First-principles data

Task: estimate the DFT-r2SCAN result for an O atom (bonded to 1 In, 1 Ga and 2 Zn; 2.75 Å from the defect) at interstitial H (charge +1; as a hydroxyl; nearest metals Ga at 2.5 Å, Zn at 2.5 Å, Zn at 2.7 Å, Ga at 2.8 Å and Ga at 3.0 Å) in a-InGaZnO4 (remark: such values missed their lab check; a learned potential made the glass; includes a lasting rearrangement of the glass).
Answer: NQCC C_Q for ¹⁷O -2.55 MHz and EFG asymmetry parameter η 0.80

Q: What does HSE06 on r2SCAN geometries give for an O atom (bonded to 2 In and 2 Zn; 3.11 Å from the defect) at interstitial H (charge -1; as a hydroxyl; nearest metals Ga at 2.4 Å, Zn at 2.6 Å, Zn at 2.6 Å, In at 2.8 Å and Ga at 2.9 Å) in amorphous In-Ga-Zn oxide (In:Ga:Zn = 2:2:1) (remark: such values missed their lab check; a learned potential made the glass; it may ionize in a larger cell; metals trap two of the electrons, and in HSE06 such forms are almost never as stable as charge +1; the sign means little, as η is near 1)?
A: The NQCC C_Q for ¹⁷O is 1.60 MHz.

Task: estimate the LAK on r2SCAN geometries result for an O atom (bonded to 1 In, 1 Ga and 2 Zn at 1.85 to 2.22 Å) in amorphous In-Ga-Zn oxide (In:Ga:Zn = 2:1:3) (defect-free, quenched sample 2) (remark: such values missed their lab check; a learned potential made the glass).
Answer: NQCC C_Q for ¹⁷O 2.08 MHz

Q: What does r2SCAN with semicore states give for an O atom (bonded to 2 Ga and 1 Zn at 1.85 to 1.97 Å) in amorphous indium gallium zinc oxide with an atomic ratio of In:Ga:Zn = 2:3:1 (undefected host, quenched structure no. 1) (remark: such values missed their lab check; a learned potential made the glass)?
A: The NQCC C_Q for ¹⁷O is 5.46 MHz.